Compound & Symmetry & Theory & Remark & Result & measured \\
\hline
cubic lead(II) zirconate & Pm$\bar{3}$m, no. 221 & r2SCAN & - & energy of formation -2.7 eV/atom & - \\
magnesium metaborate & Cmce, no. 64 & r2SCAN & - & energy of formation -2.6 eV/atom & - \\
CoAg$_{6}$Sn & Pmmn, no. 59 & r2SCAN & - & density 9.97 g/cm³; energy above competing phases 45 meV/atom; cohesive energy 3.11 eV/atom; states at Fermi level 0.34 per eV per atom & - \\
GaSi$_{3}$ & P$\bar{3}$m1, no. 164 & r2SCAN & - & density 3.13 g/cm³; energy above competing phases 53 meV/atom; cohesive energy 4.16 eV/atom; states at Fermi level 0.10 per eV per atom & - \\
U$_{2}$IrZn$_{3}$ & Cmcm, no. 63 & r2SCAN & - & density 12.40 g/cm³; energy above competing phases 117 meV/atom; cohesive energy 3.99 eV/atom; states at Fermi level 0.86 per eV per atom & - \\
Cu$_{2}$OsSbO$_{6}$ & R$\bar{3}$, no. 148 & r2SCAN+U & - & density 8.28 g/cm³; energy above competing phases 114 meV/atom & - \\
gallium(III) fluoride & P6$_{3}$22, no. 182 & r2SCAN+rVV10 & - & density 4.93 g/cm³; cohesive energy 4.35 eV/atom & GaF3 (R-3c): cohesive energy 4.35 eV per atom (heats of formation); GaF3 (trigonal, R-3c): density 4.47 g/cm³ (heated in F2 at 630 C) \\
NaAlH4 & P21/c & r2SCAN & - & net moment 0.0 μB/atom & - \\
BaMg$_{2}$SbAs & Pnma, no. 62 & HSE06+D3 & - & net moment 0.0 μB/atom & - \\
TaPt$_{2}$B & P6$_{3}$/mmc, no. 194 & r2SCAN & - & energy of formation -0.3 eV/atom & - \\
GeV2S7 & P1 & r2SCAN+rVV10 & the magnetic order is undecided & net moment 0.2 μB/atom & - \\
PtSe & R$\bar{3}$m, no. 166 & r2SCAN & - & energy of formation -0.3 eV/atom & - \\